crystal & symmetry & case & functional & result \\
\hline
AlInGa₃N₅ & Cm & on the lattice of Sc3InAlN5 & DFT (PBE) & calculated minimum direct band gap 0.822 eV \\
Ga$_{2}$InN$_{2}$Sb & Imm2, orthorhombic & - & PET-OMat-S (machine-learned potential) & cell volume per atom 17.8 A^3/atom \\